Simulation summary

With HSE06, we obtain for monoclinic ordered RuAl1.5Ga0.5 (space group C2, no. 5) a mean bond length at the Al site for 10-fold coordination of 2.642 Å and a mean bond length at the Ga site for 10-fold coordination of 2.644 Å.

With r2SCAN, we obtain for W2AlGe3 (space group Amm2) a mean bond length at the Al site for 10-fold coordination of 2.720 Å.